Relaxed structures from a DFT study of F at the Σ11 (332)[1-10] symmetric tilt grain boundary in fcc Cu

They can include metastable forms and reference structures, such as a clean host or a free molecule. Learned potentials proposed many of the starting structures, and made any amorphous part.

A periodic cell (248 Cu and 1 F atoms), relaxed in r2SCAN with the first 40 atoms held:
249
Lattice="10.1135 0 0 5.0567 11.8591 0 0 0 24.1077" pbc="T T T"
Cu 1.264 0.145 0.593
Cu 3.793 0.145 0.593
Cu 6.321 0.145 0.593
Cu 8.849 0.145 0.593
Cu 2.528 2.314 0.646
Cu 5.057 2.314 0.646
Cu 7.585 2.314 0.646
Cu 10.113 2.314 0.646
Cu 3.793 4.415 1.07
Cu 6.321 4.415 1.07
Cu 8.849 4.415 1.07
Cu 11.377 4.415 1.07
Cu 5.057 6.715 1.414
Cu 7.585 6.715 1.414
Cu 10.113 6.715 1.414
Cu 12.641 6.715 1.414
Cu 6.321 8.959 1.498
Cu 8.849 8.959 1.498
Cu 11.377 8.959 1.498
Cu 13.906 8.959 1.498
Cu 3.793 3.03 22.609
Cu 6.321 3.03 22.609
Cu 8.849 3.03 22.609
Cu 11.377 3.03 22.609
Cu 2.528 0.786 22.694
Cu 5.057 0.786 22.694
Cu 7.585 0.786 22.694
Cu 10.113 0.786 22.694
Cu 6.321 10.344 23.037
Cu 8.849 10.344 23.037
Cu 11.377 10.344 23.037
Cu 13.906 10.344 23.037
Cu 3.793 6.074 23.515
Cu 6.321 6.074 23.515
Cu 8.849 6.074 23.515
Cu 11.377 6.074 23.515
Cu 5.057 8.244 23.462
Cu 7.585 8.244 23.462
Cu 10.113 8.244 23.462
Cu 12.641 8.244 23.462
Cu 5.057 10.948 2.355
Cu 7.584 10.947 2.355
Cu 10.114 10.949 2.355
Cu 12.643 10.948 2.355
Cu 1.263 1.316 2.685
Cu 3.792 1.318 2.686
Cu 6.322 1.318 2.686
Cu 8.85 1.317 2.684
Cu 2.528 3.457 2.983
Cu 5.056 3.458 2.984
Cu 7.584 3.458 2.983
Cu 10.113 3.456 2.981
Cu 3.792 5.654 3.299
Cu 6.32 5.654 3.299
Cu 8.848 5.654 3.294
Cu 11.377 5.653 3.294
Cu 5.056 7.88 3.581
Cu 7.583 7.882 3.577
Cu 10.112 7.882 3.575
Cu 12.642 7.881 3.578
Cu 6.317 9.936 4.175
Cu 8.847 9.937 4.169
Cu 11.379 9.937 4.17
Cu 13.907 9.936 4.175
Cu 2.524 0.241 4.586
Cu 5.056 0.244 4.587
Cu 7.587 0.242 4.586
Cu 10.112 0.24 4.589
Cu 1.264 2.417 4.907
Cu 3.791 2.418 4.913
Cu 6.319 2.419 4.913
Cu 8.846 2.417 4.908
Cu 2.527 4.597 5.211
Cu 5.056 4.598 5.214
Cu 7.584 4.598 5.211
Cu 10.112 4.593 5.203
Cu 3.792 6.787 5.527
Cu 6.32 6.787 5.527
Cu 8.847 6.789 5.516
Cu 11.378 6.789 5.516
Cu 5.057 8.898 6.028
Cu 7.582 8.899 6.016
Cu 10.113 8.901 6.008
Cu 12.645 8.899 6.016
Cu 6.315 11.025 6.494
Cu 8.845 11.032 6.479
Cu 11.382 11.032 6.48
Cu 13.912 11.026 6.494
Cu 2.528 1.348 6.824
Cu 5.057 1.35 6.83
Cu 7.586 1.348 6.825
Cu 10.114 1.351 6.82
Cu 3.793 3.528 7.134
Cu 6.322 3.528 7.135
Cu 8.848 3.521 7.127
Cu 11.381 3.52 7.126
Cu 2.528 5.705 7.442
Cu 5.057 5.707 7.449
Cu 7.587 5.705 7.444
Cu 10.113 5.693 7.414
Cu 3.792 7.86 7.881
Cu 6.322 7.86 7.882
Cu 8.848 7.868 7.867
Cu 11.378 7.867 7.865
Cu 5.056 9.928 8.445
Cu 7.559 9.963 8.391
Cu 10.112 9.974 8.373
Cu 12.669 9.963 8.389
Cu 1.255 0.292 8.731
Cu 3.787 0.292 8.735
Cu 6.323 0.292 8.735
Cu 8.855 0.293 8.731
Cu 2.531 2.471 9.063
Cu 5.057 2.477 9.067
Cu 7.582 2.471 9.063
Cu 10.113 2.47 9.058
Cu 3.793 4.614 9.365
Cu 6.317 4.614 9.366
Cu 8.84 4.592 9.355
Cu 11.384 4.592 9.353
Cu 10.111 6.722 9.614
Cu 5.054 6.829 9.704
Cu 7.582 6.814 9.7
Cu 12.64 6.814 9.697
Cu 8.754 8.969 10.263
Cu 11.469 8.974 10.253
Cu 3.803 8.834 10.531
Cu 6.305 8.834 10.53
Cu 5.054 11.078 10.626
Cu 7.566 11.097 10.623
Cu 10.11 11.097 10.626
Cu 12.656 11.099 10.623
Cu 1.267 1.494 10.973
Cu 3.798 1.499 10.98
Cu 6.317 1.498 10.982
Cu 8.85 1.494 10.972
Cu 2.543 3.571 11.418
Cu 5.055 3.599 11.418
Cu 7.568 3.57 11.416
Cu 10.112 3.569 11.415
Cu 8.817 5.678 11.486
Cu 11.405 5.677 11.486
Cu 3.79 5.768 11.478
Cu 6.318 5.766 11.478
F 10.133 7.9 11.526
Cu 6.313 11.699 12.645
Cu 8.835 11.696 12.644
Cu 11.384 11.694 12.644
Cu 13.906 11.7 12.645
Cu 5.054 9.53 12.686
Cu 7.581 9.516 12.681
Cu 12.64 9.518 12.683
Cu 10.106 9.595 12.852
Cu 3.801 7.431 13.137
Cu 6.302 7.431 13.135
Cu 8.774 7.336 13.266
Cu 11.444 7.331 13.273
Cu 2.54 5.097 13.495
Cu 5.054 5.12 13.482
Cu 7.567 5.097 13.494
Cu 10.11 5.1 13.499
Cu 1.264 2.872 13.563
Cu 3.794 2.869 13.563
Cu 6.316 2.869 13.562
Cu 8.846 2.871 13.563
Cu 2.523 0.891 14.425
Cu 5.054 0.888 14.421
Cu 7.584 0.891 14.425
Cu 10.111 0.892 14.425
Cu 6.312 10.538 14.751
Cu 8.833 10.541 14.773
Cu 11.386 10.54 14.773
Cu 13.908 10.538 14.751
Cu 5.054 8.398 15.052
Cu 7.57 8.405 15.068
Cu 10.109 8.381 15.084
Cu 12.65 8.405 15.07
Cu 3.792 6.193 15.366
Cu 6.317 6.193 15.366
Cu 8.847 6.161 15.408
Cu 11.374 6.16 15.41
Cu 5.057 3.959 15.645
Cu 2.53 3.949 15.656
Cu 7.582 3.948 15.655
Cu 10.113 3.942 15.662
Cu 3.794 1.9 16.246
Cu 6.318 1.9 16.246
Cu 1.263 1.899 16.252
Cu 8.847 1.899 16.252
Cu 5.056 11.613 16.675
Cu 7.583 11.613 16.677
Cu 10.113 11.613 16.679
Cu 12.642 11.612 16.676
Cu 6.32 9.44 16.985
Cu 8.848 9.437 16.995
Cu 11.378 9.437 16.995
Cu 13.907 9.44 16.985
Cu 10.112 7.25 17.3
Cu 5.055 7.257 17.275
Cu 7.582 7.255 17.284
Cu 12.642 7.254 17.286
Cu 3.792 5.062 17.587
Cu 6.321 5.062 17.586
Cu 8.85 5.051 17.607
Cu 11.378 5.052 17.608
Cu 2.529 2.945 18.091
Cu 7.582 2.945 18.091
Cu 10.112 2.942 18.097
Cu 5.056 2.95 18.086
Cu 1.263 0.836 18.594
Cu 3.79 0.839 18.594
Cu 6.317 0.839 18.594
Cu 8.846 0.836 18.594
Cu 5.055 10.508 18.904
Cu 7.583 10.509 18.907
Cu 10.112 10.508 18.908
Cu 12.641 10.509 18.907
Cu 3.791 8.328 19.198
Cu 6.318 8.328 19.197
Cu 8.846 8.327 19.203
Cu 11.376 8.327 19.204
Cu 5.055 6.148 19.5
Cu 7.583 6.147 19.507
Cu 10.112 6.144 19.516
Cu 12.641 6.147 19.509
Cu 3.791 3.995 19.93
Cu 6.319 3.995 19.929
Cu 8.847 3.991 19.937
Cu 11.377 3.99 19.937
Cu 2.527 1.941 20.532
Cu 5.055 1.943 20.531
Cu 7.582 1.941 20.532
Cu 10.112 1.939 20.532
Cu 6.32 11.572 20.817
Cu 8.85 11.573 20.816
Cu 11.378 11.573 20.816
Cu 13.906 11.572 20.816
Cu 5.056 9.373 21.128
Cu 7.584 9.374 21.128
Cu 10.113 9.374 21.13
Cu 12.642 9.374 21.129
Cu 3.793 7.232 21.415
Cu 6.32 7.232 21.415
Cu 8.849 7.232 21.418
Cu 11.378 7.232 21.419
Cu 5.057 5.013 21.748
Cu 2.529 5.013 21.752
Cu 7.584 5.013 21.751
Cu 10.113 5.011 21.754

A periodic cell (247 Cu and 1 F atoms), relaxed in r2SCAN with the first 40 atoms held:
248
Lattice="10.1135 0 0 5.0567 11.8591 0 0 0 24.1077" pbc="T T T"
Cu 1.264 0.145 0.593
Cu 3.793 0.145 0.593
Cu 6.321 0.145 0.593
Cu 8.849 0.145 0.593
Cu 2.528 2.314 0.646
Cu 5.057 2.314 0.646
Cu 7.585 2.314 0.646
Cu 10.113 2.314 0.646
Cu 3.793 4.415 1.07
Cu 6.321 4.415 1.07
Cu 8.849 4.415 1.07
Cu 11.377 4.415 1.07
Cu 5.057 6.715 1.414
Cu 7.585 6.715 1.414
Cu 10.113 6.715 1.414
Cu 12.641 6.715 1.414
Cu 6.321 8.959 1.498
Cu 8.849 8.959 1.498
Cu 11.377 8.959 1.498
Cu 13.906 8.959 1.498
Cu 3.793 3.03 22.609
Cu 6.321 3.03 22.609
Cu 8.849 3.03 22.609
Cu 11.377 3.03 22.609
Cu 2.528 0.786 22.694
Cu 5.057 0.786 22.694
Cu 7.585 0.786 22.694
Cu 10.113 0.786 22.694
Cu 6.321 10.344 23.037
Cu 8.849 10.344 23.037
Cu 11.377 10.344 23.037
Cu 13.906 10.344 23.037
Cu 3.793 6.074 23.515
Cu 6.321 6.074 23.515
Cu 8.849 6.074 23.515
Cu 11.377 6.074 23.515
Cu 5.057 8.244 23.462
Cu 7.585 8.244 23.462
Cu 10.113 8.244 23.462
Cu 12.641 8.244 23.462
Cu 5.056 10.943 2.364
Cu 7.584 10.942 2.364
Cu 10.113 10.941 2.361
Cu 12.641 10.941 2.361
Cu 1.263 1.3 2.699
Cu 3.79 1.299 2.698
Cu 6.319 1.299 2.696
Cu 8.848 1.299 2.698
Cu 2.526 3.441 2.985
Cu 5.054 3.441 2.984
Cu 7.584 3.441 2.984
Cu 10.112 3.441 2.984
Cu 3.791 5.64 3.297
Cu 6.32 5.641 3.296
Cu 8.848 5.639 3.297
Cu 11.376 5.639 3.295
Cu 5.056 7.868 3.581
Cu 7.582 7.868 3.581
Cu 10.112 7.868 3.58
Cu 12.641 7.868 3.58
Cu 6.318 9.919 4.182
Cu 8.847 9.92 4.181
Cu 11.375 9.92 4.182
Cu 13.903 9.92 4.181
Cu 2.524 0.212 4.616
Cu 5.054 0.212 4.61
Cu 7.581 0.212 4.61
Cu 10.11 0.213 4.615
Cu 1.261 2.392 4.923
Cu 3.788 2.39 4.922
Cu 6.318 2.392 4.917
Cu 8.848 2.39 4.92
Cu 2.526 4.572 5.213
Cu 5.056 4.572 5.211
Cu 7.583 4.572 5.21
Cu 10.113 4.571 5.212
Cu 3.794 6.763 5.52
Cu 6.321 6.76 5.525
Cu 8.847 6.762 5.52
Cu 11.377 6.763 5.518
Cu 5.055 8.873 6.024
Cu 7.584 8.873 6.023
Cu 10.112 8.872 6.023
Cu 12.64 8.872 6.023
Cu 6.319 10.982 6.53
Cu 8.85 10.982 6.527
Cu 11.376 10.982 6.529
Cu 13.902 10.983 6.527
Cu 2.524 1.312 6.848
Cu 5.056 1.314 6.839
Cu 7.585 1.314 6.838
Cu 10.116 1.312 6.847
Cu 3.795 3.497 7.132
Cu 6.322 3.496 7.136
Cu 8.849 3.499 7.13
Cu 11.379 3.495 7.142
Cu 2.53 5.677 7.439
Cu 5.055 5.67 7.446
Cu 7.587 5.67 7.445
Cu 10.114 5.677 7.437
Cu 3.791 7.825 7.867
Cu 6.32 7.823 7.864
Cu 8.848 7.825 7.866
Cu 11.376 7.825 7.862
Cu 5.055 9.872 8.461
Cu 7.582 9.873 8.46
Cu 10.11 9.876 8.471
Cu 12.64 9.876 8.472
Cu 3.78 0.249 8.749
Cu 8.856 0.248 8.749
Cu 6.318 0.25 8.748
Cu 1.261 0.249 8.78
Cu 2.521 2.434 9.068
Cu 10.12 2.435 9.067
Cu 5.055 2.456 9.063
Cu 7.587 2.456 9.063
Cu 3.783 4.585 9.364
Cu 6.319 4.591 9.367
Cu 8.855 4.585 9.363
Cu 11.375 4.583 9.356
Cu 5.053 6.808 9.685
Cu 7.582 6.807 9.685
Cu 10.115 6.809 9.685
Cu 12.633 6.81 9.685
Cu 3.782 8.767 10.581
Cu 6.316 8.79 10.557
Cu 8.85 8.768 10.582
Cu 11.372 8.797 10.561
Cu 5.03 11.002 10.613
Cu 7.604 11.003 10.613
Cu 10.112 11.038 10.633
Cu 12.635 11.037 10.633
Cu 3.822 1.463 10.941
Cu 8.822 1.463 10.941
Cu 6.322 1.492 10.974
Cu 2.584 3.604 11.395
Cu 5.06 3.581 11.437
Cu 7.579 3.581 11.437
Cu 10.054 3.605 11.395
Cu 11.375 5.742 11.461
Cu 3.789 5.762 11.465
Cu 6.318 5.765 11.465
Cu 8.847 5.762 11.464
F 1.267 1.984 11.789
Cu 6.316 11.852 12.509
Cu 8.853 11.7 12.633
Cu 11.374 11.697 12.637
Cu 13.894 11.7 12.633
Cu 10.113 9.535 12.702
Cu 12.636 9.535 12.702
Cu 5.068 9.589 12.687
Cu 7.566 9.589 12.687
Cu 11.373 7.431 13.109
Cu 3.802 7.461 13.102
Cu 6.316 7.468 13.099
Cu 8.829 7.461 13.101
Cu 2.532 5.164 13.479
Cu 5.058 5.17 13.479
Cu 7.578 5.17 13.479
Cu 10.104 5.163 13.48
Cu 3.805 2.949 13.634
Cu 6.32 2.935 13.598
Cu 8.833 2.947 13.631
Cu 11.375 2.989 13.799
Cu 2.537 0.905 14.413
Cu 5.055 0.923 14.395
Cu 7.582 0.922 14.395
Cu 10.099 0.906 14.413
Cu 6.319 10.607 14.677
Cu 8.853 10.565 14.748
Cu 11.376 10.565 14.749
Cu 13.898 10.565 14.748
Cu 5.058 8.44 15.021
Cu 7.578 8.441 15.021
Cu 10.111 8.42 15.028
Cu 12.639 8.42 15.028
Cu 3.795 6.244 15.354
Cu 6.318 6.247 15.353
Cu 8.841 6.245 15.354
Cu 11.375 6.236 15.358
Cu 2.539 4.034 15.686
Cu 5.062 4.023 15.663
Cu 7.576 4.024 15.663
Cu 10.099 4.033 15.686
Cu 1.263 1.944 16.228
Cu 3.793 1.949 16.225
Cu 6.32 1.947 16.22
Cu 8.846 1.949 16.225
Cu 5.058 11.648 16.658
Cu 7.584 11.648 16.659
Cu 10.113 11.655 16.659
Cu 12.642 11.655 16.659
Cu 6.321 9.483 16.942
Cu 8.852 9.47 16.967
Cu 11.379 9.468 16.968
Cu 13.905 9.469 16.967
Cu 5.057 7.3 17.264
Cu 7.583 7.3 17.264
Cu 10.111 7.291 17.268
Cu 12.641 7.291 17.269
Cu 3.795 5.109 17.593
Cu 6.32 5.112 17.59
Cu 8.845 5.109 17.593
Cu 11.377 5.108 17.601
Cu 2.527 2.983 18.081
Cu 5.056 2.983 18.075
Cu 7.583 2.983 18.075
Cu 10.112 2.983 18.081
Cu 1.262 0.871 18.58
Cu 3.79 0.872 18.58
Cu 6.319 0.873 18.581
Cu 8.848 0.872 18.58
Cu 5.056 10.536 18.888
Cu 7.584 10.536 18.889
Cu 10.113 10.538 18.889
Cu 12.641 10.538 18.889
Cu 3.789 8.356 19.189
Cu 6.318 8.362 19.179
Cu 8.847 8.356 19.188
Cu 11.375 8.355 19.189
Cu 5.054 6.18 19.502
Cu 7.582 6.18 19.501
Cu 10.109 6.177 19.506
Cu 12.639 6.177 19.507
Cu 3.792 4.017 19.922
Cu 6.319 4.018 19.919
Cu 8.846 4.017 19.922
Cu 11.376 4.016 19.926
Cu 2.527 1.962 20.529
Cu 5.055 1.963 20.529
Cu 7.584 1.963 20.528
Cu 10.112 1.962 20.529
Cu 6.321 11.59 20.805
Cu 8.849 11.591 20.806
Cu 11.377 11.591 20.806
Cu 13.906 11.59 20.806
Cu 5.056 9.391 21.119
Cu 7.584 9.391 21.119
Cu 10.112 9.392 21.119
Cu 12.641 9.392 21.119
Cu 3.792 7.249 21.416
Cu 6.32 7.249 21.411
Cu 8.848 7.249 21.417
Cu 11.376 7.248 21.417
Cu 2.528 5.02 21.747
Cu 5.057 5.022 21.744
Cu 7.583 5.022 21.744
Cu 10.112 5.021 21.747

A periodic cell (247 Cu and 1 F atoms), relaxed in r2SCAN with the first 40 atoms held:
248
Lattice="10.1135 0 0 5.0567 11.8591 0 0 0 24.1077" pbc="T T T"
Cu 1.264 0.145 0.593
Cu 3.793 0.145 0.593
Cu 6.321 0.145 0.593
Cu 8.849 0.145 0.593
Cu 2.528 2.314 0.646
Cu 5.057 2.314 0.646
Cu 7.585 2.314 0.646
Cu 10.113 2.314 0.646
Cu 3.793 4.415 1.07
Cu 6.321 4.415 1.07
Cu 8.849 4.415 1.07
Cu 11.377 4.415 1.07
Cu 5.057 6.715 1.414
Cu 7.585 6.715 1.414
Cu 10.113 6.715 1.414
Cu 12.641 6.715 1.414
Cu 6.321 8.959 1.498
Cu 8.849 8.959 1.498
Cu 11.377 8.959 1.498
Cu 13.906 8.959 1.498
Cu 3.793 3.03 22.609
Cu 6.321 3.03 22.609
Cu 8.849 3.03 22.609
Cu 11.377 3.03 22.609
Cu 2.528 0.786 22.694
Cu 5.057 0.786 22.694
Cu 7.585 0.786 22.694
Cu 10.113 0.786 22.694
Cu 6.321 10.344 23.037
Cu 8.849 10.344 23.037
Cu 11.377 10.344 23.037
Cu 13.906 10.344 23.037
Cu 3.793 6.074 23.515
Cu 6.321 6.074 23.515
Cu 8.849 6.074 23.515
Cu 11.377 6.074 23.515
Cu 5.057 8.244 23.462
Cu 7.585 8.244 23.462
Cu 10.113 8.244 23.462
Cu 12.641 8.244 23.462
Cu 5.059 10.949 2.366
Cu 7.584 10.948 2.366
Cu 10.113 10.948 2.362
Cu 12.643 10.948 2.363
Cu 1.264 1.316 2.697
Cu 3.792 1.314 2.693
Cu 6.321 1.314 2.692
Cu 8.85 1.314 2.693
Cu 2.527 3.46 2.99
Cu 5.055 3.458 2.986
Cu 7.584 3.458 2.986
Cu 10.113 3.46 2.99
Cu 3.79 5.657 3.302
Cu 6.319 5.657 3.3
Cu 8.848 5.657 3.301
Cu 11.376 5.657 3.305
Cu 5.056 7.887 3.581
Cu 7.583 7.887 3.581
Cu 10.112 7.885 3.583
Cu 12.641 7.885 3.583
Cu 6.32 9.94 4.196
Cu 8.847 9.939 4.187
Cu 11.377 9.94 4.184
Cu 13.906 9.941 4.187
Cu 2.526 0.242 4.609
Cu 5.055 0.239 4.604
Cu 7.584 0.24 4.604
Cu 10.113 0.242 4.61
Cu 1.262 2.425 4.926
Cu 3.791 2.42 4.917
Cu 6.319 2.419 4.916
Cu 8.847 2.421 4.917
Cu 2.526 4.604 5.226
Cu 5.054 4.601 5.216
Cu 7.583 4.601 5.215
Cu 10.111 4.605 5.226
Cu 3.791 6.791 5.532
Cu 6.32 6.794 5.526
Cu 8.849 6.791 5.531
Cu 11.376 6.793 5.535
Cu 5.053 8.901 6.038
Cu 7.587 8.901 6.038
Cu 10.114 8.903 6.029
Cu 12.641 8.903 6.03
Cu 6.321 11.026 6.526
Cu 8.846 11.024 6.519
Cu 11.378 11.023 6.515
Cu 13.909 11.025 6.52
Cu 2.527 1.361 6.842
Cu 5.056 1.353 6.834
Cu 7.585 1.353 6.835
Cu 10.115 1.361 6.843
Cu 3.795 3.533 7.138
Cu 6.321 3.531 7.137
Cu 8.846 3.534 7.139
Cu 11.377 3.541 7.155
Cu 5.058 5.712 7.448
Cu 7.584 5.712 7.448
Cu 2.521 5.713 7.47
Cu 10.12 5.712 7.47
Cu 3.789 7.865 7.887
Cu 6.319 7.864 7.883
Cu 8.851 7.866 7.886
Cu 11.377 7.874 7.895
Cu 10.101 9.944 8.44
Cu 12.652 9.945 8.44
Cu 5.06 9.932 8.46
Cu 7.579 9.932 8.46
Cu 3.784 0.302 8.747
Cu 6.319 0.297 8.743
Cu 8.853 0.302 8.746
Cu 1.262 0.305 8.753
Cu 2.527 2.496 9.081
Cu 5.056 2.486 9.07
Cu 7.583 2.485 9.071
Cu 10.112 2.496 9.083
Cu 3.785 4.627 9.366
Cu 6.318 4.628 9.358
Cu 8.851 4.625 9.367
Cu 11.375 4.625 9.421
Cu 10.073 6.846 9.699
Cu 12.675 6.846 9.701
Cu 5.056 6.852 9.711
Cu 7.579 6.852 9.71
Cu 11.374 8.968 10.423
Cu 3.793 8.872 10.524
Cu 6.316 8.857 10.532
Cu 8.84 8.87 10.525
Cu 5.059 11.097 10.631
Cu 7.576 11.095 10.632
Cu 10.099 11.106 10.627
Cu 12.649 11.107 10.628
Cu 1.264 1.528 10.999
Cu 3.792 1.51 10.991
Cu 6.321 1.51 10.991
Cu 8.85 1.511 10.991
F 11.375 6.528 11.313
Cu 2.522 3.622 11.417
Cu 5.057 3.6 11.411
Cu 7.58 3.6 11.409
Cu 10.116 3.623 11.418
Cu 3.833 5.747 11.479
Cu 8.8 5.749 11.478
Cu 6.316 5.774 11.472
Cu 6.317 11.7 12.642
Cu 8.846 11.694 12.644
Cu 11.373 11.687 12.64
Cu 13.9 11.695 12.644
Cu 5.051 9.53 12.685
Cu 7.584 9.529 12.686
Cu 10.118 9.508 12.67
Cu 12.631 9.509 12.67
Cu 3.81 7.424 13.134
Cu 6.316 7.436 13.132
Cu 8.822 7.423 13.135
Cu 11.371 7.353 13.151
Cu 1.262 2.888 13.535
Cu 3.789 2.881 13.545
Cu 8.847 2.88 13.545
Cu 2.526 5.103 13.459
Cu 5.053 5.126 13.48
Cu 7.577 5.126 13.479
Cu 10.103 5.105 13.458
Cu 6.319 2.888 13.559
Cu 2.525 0.897 14.414
Cu 5.054 0.898 14.411
Cu 7.582 0.898 14.41
Cu 10.11 0.897 14.414
Cu 6.317 10.536 14.743
Cu 8.851 10.532 14.743
Cu 11.374 10.537 14.741
Cu 13.897 10.532 14.743
Cu 5.055 8.399 15.046
Cu 7.579 8.399 15.046
Cu 10.117 8.384 15.015
Cu 12.63 8.384 15.015
Cu 3.783 6.194 15.348
Cu 8.851 6.193 15.348
Cu 11.373 6.174 15.347
Cu 6.317 6.195 15.357
Cu 2.526 3.957 15.634
Cu 5.058 3.962 15.641
Cu 7.584 3.962 15.64
Cu 10.115 3.956 15.632
Cu 1.263 1.905 16.239
Cu 3.792 1.909 16.236
Cu 6.32 1.907 16.239
Cu 8.848 1.908 16.236
Cu 5.055 11.614 16.662
Cu 7.585 11.614 16.662
Cu 10.112 11.617 16.662
Cu 12.641 11.616 16.662
Cu 6.32 9.44 16.976
Cu 8.854 9.434 16.964
Cu 11.376 9.437 16.962
Cu 13.899 9.433 16.964
Cu 5.053 7.256 17.265
Cu 7.585 7.256 17.265
Cu 10.114 7.256 17.26
Cu 12.637 7.257 17.261
Cu 3.791 5.065 17.573
Cu 6.321 5.064 17.58
Cu 8.851 5.065 17.572
Cu 11.378 5.063 17.576
Cu 2.527 2.953 18.08
Cu 5.056 2.952 18.082
Cu 7.583 2.952 18.082
Cu 10.112 2.952 18.079
Cu 1.261 0.842 18.585
Cu 3.789 0.842 18.583
Cu 6.318 0.841 18.585
Cu 8.847 0.842 18.584
Cu 5.052 10.509 18.893
Cu 7.585 10.509 18.892
Cu 10.112 10.51 18.892
Cu 12.639 10.51 18.892
Cu 3.789 8.329 19.186
Cu 6.318 8.327 19.187
Cu 8.847 8.33 19.186
Cu 11.374 8.33 19.184
Cu 5.054 6.149 19.495
Cu 7.584 6.15 19.494
Cu 12.64 6.15 19.493
Cu 10.111 6.15 19.492
Cu 3.791 3.998 19.922
Cu 6.32 3.998 19.924
Cu 8.848 3.998 19.921
Cu 11.376 3.997 19.923
Cu 2.526 1.945 20.527
Cu 5.055 1.944 20.527
Cu 7.583 1.944 20.527
Cu 10.111 1.945 20.527
Cu 6.32 11.573 20.808
Cu 8.849 11.575 20.809
Cu 11.377 11.574 20.809
Cu 13.905 11.575 20.809
Cu 5.057 9.375 21.121
Cu 7.584 9.375 21.121
Cu 10.113 9.375 21.121
Cu 12.641 9.375 21.121
Cu 3.792 7.233 21.41
Cu 6.321 7.232 21.41
Cu 8.85 7.233 21.41
Cu 11.378 7.233 21.409
Cu 2.528 5.014 21.744
Cu 5.056 5.014 21.745
Cu 7.585 5.014 21.744
Cu 10.114 5.014 21.744
